Compound & Theory & Ideal work of separation [J m⁻²] & Closest atomic contact across the interface [Å] & Contact potential [eV] \\
\hline
cubic Ir(111) on tetragonal W$_5$Si$_3$(101) & r2SCAN+rVV10 & 5.47 & 2.41 & 0.830 \\